First-principles data

Si–N bond cleavage in the silicon oxynitride cluster model Si(OSiH3)(NH2)2-NHSiH3 by H2F3⁻ in aqueous solution (3 further explicit waters, etchant at 1 mol/L, associative path) was studied in ωB97M-V/SMD//B3LYP-D4 (remark: this method missed its lab check), where its relative Gibbs energy of the pre-reactive complex (25 °C, separated reactants as zero) equals 15.0 kJ/mol, its Gibbs free energy of the first transition state (Si-F bond formation) relative to the separated reactants at 25 °C equals 27.5 kJ/mol, its G_rel of the 1st intermediate (adduct, T = 25 °C, referenced to separated reactants) equals -36.4 kJ/mol, its ΔG of TS2 vs. separated reactants (H transfer, 25 °C) equals -20.9 kJ/mol, its relative Gibbs energy of the adduct INT2 (25 °C, separated reactants as zero) equals -48.4 kJ/mol and its G_rel of the 3rd TS (Si-F bond-forming step, T = 25 °C, zero at separated reactants) equals -13.0 kJ/mol.
Within rev-vdW-DF2, the band of the bend of NH bonded to three Al (the 4th highest in wavenumber of 4 such; 2 modes per cell) at the reacting site before the step N-H* + N-Hf(NH2)3* → (N)2Hf(NH2)2* + NH3 (earlier: HfCl4 binds at N-H and loses Cl as HCl, then NH3 replaces the grafted group's Cl with NH2, releasing HCl (three times)) on AlN(10-10) with all Al on-top sites singly occupied by NH2 and all N on-top sites by H (0.9 nm² cell) (remark: not checked against measurements) is found to have an infrared band strength per cell for out-of-plane polarisation of 3.8 km/mol.
The etch step (*N)SiF3 + COF2(g) → *N(COF) + SiF4(g) (COF2 breaking the last Si-N back bond; once the site has reacted with 2 HF; the site also has a dative bond) on β-Si3N4(0001) slab capped with 6.0 NH2/nm² and 6.0 NH/nm² (1.50 nm² cell) was studied in r2SCAN+rVV10 (remark: not checked against measurements; other bonds change too; the reference surface relaxed to a lower form), where its net energy change from isolated reactants to isolated products equals -1.09 eV.
Within DFT-HSE06, Mn interstitial migration in rhombohedral perovskite AlLaO3 (path: the lowest for long-range travel along one line, charge 0) (remark: not checked against measurements) is found to have a migration barrier Em of 2.16 eV.
Within HSE06 on r2SCAN geometries, an O atom (bonded to 1 Ga and 2 Zn; 3.03 Å from the defect) at an O vacancy (charge 0; the missing O was bonded to 4 Zn; nearest metals Zn at 1.6 Å, Zn at 1.8 Å, Zn at 1.9 Å, Zn at 2.6 Å and Ga at 3.5 Å) in a-In–Ga–Zn–O with cation ratio In:Ga:Zn = 1:3:6 (remark: such values missed their lab check; a learned potential made the glass) is found to have a C_Q(¹⁷O) of 4.77 MHz.
Within DFT-HSE06, Ni_Zr in monoclinic O2Zr (net spin 2 μB at charge +2 and 1 μB at charge +1, in a metastable form at charge +1) (remark: the same atoms are lower as another defect; such energies were too low in their lab check) is found to have a vertical PL energy, conduction band electron captured by the defect at q = +2 of 3.84 eV.
P-4m2 InAlP2 doped with 1.4×10²¹ cm⁻³ Be (12.5% of the Al sites) (ordered alloy, periodic array of neutral dopants, at the undoped r2SCAN lattice, no spin-orbit coupling) was studied in HSE06 on r2SCAN geometries (remark: not checked against measurements), where its number of free holes per dopant atom equals 1 and its theoretical EC − EV of the undoped host equals 2.266 eV.
Within DD-r2SCAN, Mo_Ga in β-Ga2O3 (C2/m, No. 12) (on the Ga site with 6 O neighbours at a mean 2.00 Å, net spin 1 μB at charge +2 and 2 μB at charge +1) is found to have a ΔQ (+2/+1) of 1.85 amu^½ Å and a ΔR_max between charge states +2 and +1 of 0.13 angstrom.
the reaction AlH(acac)* → AlH* + acac* on Al/Cu-terminated θ-CuAl2(101) (acac: acetylacetonate) was studied in r2SCAN+rVV10//rev-vdW-DF2 (remark: this method puts whole depositions too far uphill), where its reaction energy at infinite separation of the adsorbed species equals 0.75 eV.
Within DFT-r2SCAN, the Mg_Zn-Si_Zn complex in wurtzite OZn (P6_3mc, No. 186) (charge +2, Cs symmetry, local vibrational mode: the highest of 9 found about its light atoms) (remark: further local modes may be missing) is found to have a mode kinetic energy fraction on the defect Si of 0.46, a kinetic energy distribution (KED) fraction for the more strongly contributing of 2 O atoms located 1.66 Å from the defect Si of 0.28, a kinetic energy distribution (KED) fraction for the more weakly contributing of 2 O atoms located 1.66 Å from the defect Si of 0.24 and an angle of the mode eigenvector to the crystallographic c axis at the defect's silicon atom of 90 °.
Within r2SCAN+rVV10, the band of the antisymmetric C-H stretch of CH3 bonded to C (2 modes per cell) at the reacting site after the step O-H* + SiMe3(OEt) → O-SiMe2(OEt)* + CH4 on amorphous SiO2 with 4.1 OH per nm² (1.5 nm² cell) (remark: not checked against measurements; one small patch, and a learned potential made the glass; the product may have lower forms) is found to have an infrared band strength per cell for out-of-plane polarisation of 15 km/mol.
The band of the bend of OH bonded to two La (the highest in wavenumber of 3 such; one mode per cell) at the reacting site before the step O-H* + MoO2Cl2 → O-MoO2Cl* + HCl on hydroxylated hexagonal La2O3(0001), with 10.0 OH per nm² (1.2 nm² cell) was studied in DFT-PBEsol (remark: not checked against measurements; one of several forms of this termination; rough, from few k-points), where its IR intensity per cell summed over both in-plane directions equals 250 km/mol.
The ligand transfer F* + AlCl3 → Cl* + AlFCl2, which hands Cl to a top Al atom (originally bonded to 4 F and 2 O) on amorphous-state AlOF (1.39 nm² cell) was studied in RPBE//r2SCAN+rVV10 (remark: r2SCAN+rVV10 missed its lab check on barriers; a higher saddle may lie on the way; a more strongly bound state lies off this path; one site of one small amorphous model; the saddle covers only part of the step; the saddle may be that of another motion; the starting site has a lower form), where its effective barrier including desorption, defined as the largest rise from any state to a later state equals 0.95 eV.
Within rev-vdW-DF2, an ordered monolayer of the phosphonic acid C11H26NO3P (R-PO(OH)2 → RPO3H* + ½ H2, R = 11-aminoundecyl) on pristine Rh(111) (4.02 molecules per nm², 1 per cell) (remark: this kind of calculation missed its lab check; such changes were mostly too negative) is found to have a work function difference (coated minus uncoated) of -2.07 eV.
An O atom (neighbours Ga at 1.93 Å (which has 5 O), In at 2.07 Å (6 O), In at 2.19 Å (6 O)) in amorphous In-Ga-Zn oxide (In:Ga:Zn = 3:1:1) (defect-free, quenched sample 7, 1 eV broadening, energy scale calibrated to ZnO's measured peak) was studied in r2SCAN with a full core hole (remark: not checked against measurements; a learned potential made the glass), where its O K-edge σ_abs at peak 1 of 3 equals 0.94 Mb, its maximum cross-section σ_max of O K-edge absorption peak 2 of 3 equals 0.71 Mb and its O K-edge NEXAFS cross section at the 3rd of 3 maxima equals 0.49 Mb.
Within DFT-r2SCAN, an O atom (bonded to 1 In, 2 Ga and 1 Zn; 2.91 Å from the defect) at an O vacancy with one H 3.5 Å away (charge -1; as H on metal; the missing O was bonded to 1 In, 1 Ga and 1 Zn; the metals nearest to the vacant site are Zn at 1.7 Å, In at 1.9 Å, In at 2.4 Å, Zn at 3.3 Å and In at 3.4 Å) in a-In–Ga–Zn–O with cation ratio In:Ga:Zn = 2:1:2 (remark: such values missed their lab check; a learned potential made the glass; it may ionize in a larger cell; metals trap two of the electrons, and in HSE06 such forms are almost never as stable as charge +1) is found to have a C_Q(¹⁷O) of 1.69 MHz and a quadrupole asymmetry parameter η of 0.26.
An O atom (bonded to 1 In and 2 Ga; 3.48 Å from the defect) (the lower in coupling of 2 such) at an O vacancy (charge 0; the missing O was bonded to 3 Ga; nearest metals Ga at 1.6 Å, Ga at 2.0 Å, Ga at 2.1 Å, In at 3.3 Å and Ga at 3.4 Å) in amorphous indium gallium oxide with an atomic In:Ga ratio of 1:2 was studied in HSE06 on r2SCAN geometries (remark: such values missed their lab check; a learned potential made the glass; includes a lasting rearrangement of the glass; the sign means little, as η is near 1), where its C_Q(¹⁷O) equals 4.64 MHz.
Vacancy-mediated K diffusion in NiSi2 (Fm-3m, No. 225) (on Si's site, paired with a vacancy of Si) was studied in DFT-r2SCAN (remark: this method missed its lab check), where its activation energy of diffusion at a fixed vacancy concentration equals 0.47 eV.
the gas-phase oxidative addition MoBr4 + CH3OH → MoH(CH3O)Br4 was studied in CCSD(T)//ωB97X-D3(BJ) (remark: the same calculation in ωB97M-V missed its lab check on transition metals' reaction enthalpies), where its molar reaction enthalpy ΔrH at T = 298 K equals 89.2 kJ/mol.
Within rev-vdW-DF2, CoH(PF3)4* → CoH(PF3)3* + PF3* on Cl-precovered (6.4 nm⁻²) Co/Si-terminated CoSi(100) (1.56 nm² cell) (remark: this method missed its lab check on clean surfaces' barriers) is found to have a barrier height from the adsorbed reactant to the transition state of 1.34 eV and an apparent activation energy relative to the gas-phase reactant of 0.84 eV.
a single Co adatom on Ru(0001) with a quarter monolayer of N was studied in transition-state theory on r2SCAN+rVV10 with PBEsol's prefactor (remark: not checked against measurements; the slab's magnetism may be an artefact; the added element's arrangement is assumed), where its Γ_hop per path in the easiest direction at 25 °C equals 2.4e+06 s⁻¹, its Γ_hop per path in the easiest direction at 100 °C equals 4.5e+07 s⁻¹, its Γ_hop per path in the easiest direction at 250 °C equals 1.3e+09 s⁻¹ and its Γ_hop per path in the easiest direction at 400 °C equals 8.1e+09 s⁻¹.
Within DFT-HSE06, an O vacancy complexed with added hydrogen near the interface of a Si4O5N2 film with its Si(001) substrate (4.7 Å into the amorphous Si4O5N2 from interface 1) (remark: one site in one model) is found to have a net magnetic moment (spin only) in charge state +1 of 0.00 μB, a d_min of the H atom (bond to Si, q = +1) of 1.468 angstrom and a partial charge of the hydrogen atom from intrinsic atomic orbitals, charge state +1 of -0.19 e.
vacancy-compensated Sc-doped Zn0.67Mg0.33O in the layered hexagonal phase, kept flat, with 8.33% Sc and 4.17% vacancies per cation site (stress-free, one quasi-random Zn26Mg16Sc4O48 cell) was studied in DFT-r2SCAN (remark: not checked against measurements), where its ΔE vs. wurtzite (B4) equals -0.1 meV per formula unit.
Within DFT-HSE06, the Al_Si-Sc_Si complex in 4H-CSi (4H polytype, charge -1, spin 1/2, on the hexagonal site of Si and the quasi-cubic site of Si, about Cs symmetry, nucleus: Sc with 4 C at 2.09 to 2.17 Å, part of the defect, 2.14 Å from the atom with the most spin) (remark: transition-metal guests' couplings missed their lab check) is found to have a smallest-magnitude principal value of the ⁴⁵Sc hyperfine tensor of 47.3 MHz, an intermediate-magnitude principal value of the ⁴⁵Sc hyperfine tensor of 49.9 MHz, a largest-magnitude principal value of the ⁴⁵Sc hyperfine tensor of 147 MHz and a core-polarization contribution to the ⁴⁵Sc isotropic hyperfine coupling constant of -15.1 MHz.
Mn_Ti in rutile (O2Ti) (net spin 4 μB at charge -1 and 5 μB at charge -2) was studied in HISS (remark: depends on the cell's size), where its ΔQ (-1/-2) equals 2.15 amu^½ Å and its ΔR_max between charge states -1 and -2 equals 0.18 angstrom.
a vacuum-separated HfO2 (100) slab containing 6 cation planes and constructed from the non-centrosymmetric orthorhombic structure (space group Pca2_1) (polar axis c, 1×2 cell, bare, doped with 1 Ba for Hf and 1 O vacancy per 51 Å² cell, dopants in the second cation layer) was studied in r2SCAN on r2SCAN+rVV10 geometries (remark: not checked against measurements; includes a lasting rearrangement of the host), where its solution energy per barium atom from rock-salt BaO, releasing monoclinic HfO2 equals 1.028 eV per Ba and its vacuum-level offset of the doped film minus that of the undoped film (dopant-side face relative to the opposite face) equals -0.10 eV.
P-4m2 InAlP2 with 3.4×10²⁰ Be atoms/cm³ occupying 3.12% of the In positions (ordered alloy, periodic array of neutral dopants, at the undoped r2SCAN lattice, no spin-orbit coupling) was studied in DFT-r2SCAN (remark: not checked against measurements), where its Fermi level depth below the valence band maximum (undoped host, rigid-band approximation, same hole concentration) equals 0.151 eV and its N(EF) of the undoped host with rigid bands at the same hole concentration equals 4.2e+21 per eV per cm³.
Within HSE06 on r2SCAN+rVV10 geometries, a vacuum-separated Hf0.5Zr0.5O2 (011) slab containing 8 cation planes and constructed from the non-centrosymmetric orthorhombic structure (space group Pca2_1) (polar axis c, Hf and Zr in alternate planes, at -1.5% biaxial strain, bare) (remark: not checked against measurements) is found to have a bulk energy difference ΔE (equally strained parent crystal minus unstrained monoclinic P21/c) of 84.4 meV per cation.
Within LAK on r2SCAN geometries, an O atom (bonded to 2 In and 2 Zn; 3.70 Å from the defect) at an O vacancy (charge +2; the missing O was bonded to 2 In and 2 Zn; nearest metals Zn at 2.3 Å, Zn at 2.4 Å, In at 2.4 Å, In at 2.7 Å and Zn at 2.9 Å) in amorphous indium zinc oxide with an atomic In:Zn ratio of 1:5 (remark: such values missed their lab check; a learned potential made the glass) is found to have a C_Q(¹⁷O) of 2.36 MHz.
the gas-phase dissociation InMe2(iPr-amd)⁻ (rearranged) → InMe2 + iPr-amd⁻ (iPr-amd: N,N'-diisopropylacetamidinato) was studied in ωB97M-V//ωB97X-D3(BJ) (remark: not checked against measurements; the ion is at best metastable), where its energy of dissociation at 0 K equals 1.71 eV.
the reaction 7/2 [Al(N(CH3)2)3]2(g) + ZrF4(g) → ZrAl3(s) + 4 AlF(g) + 21 CH3NCH2(g) + 21/2 H2(g) was studied in optB88-vdW//rev-vdW-DF2 (remark: this method missed its lab check, putting depositions too far uphill), where its ZPE-uncorrected reaction energy (electronic energies only) equals 42.85 eV, its Gibbs reaction energy at 200 °C, all gases at 1 bar each equals 15.59 eV, its Gibbs reaction energy at 300 °C, all gases at 1 bar each equals 10.77 eV and its Gibbs reaction energy at 400 °C, all gases at 1 bar each equals 5.94 eV.
Within RPBE-D3(0) on r2SCAN+rVV10 geometries, one F atom on free-standing monolayer 1H-WSe2 with two Se vacancies, one in each face and as close as they can be (remark: barely checked against measurements) is found to have an E(host) + E(free atom) − E(host + atom) at the lowest-energy site of 3.54 eV, a formation energy at the deepest site with ½ F2 as reference of -2.56 eV and an energy of the deepest site relative to adsorption on the pristine sheet of -1.87 eV.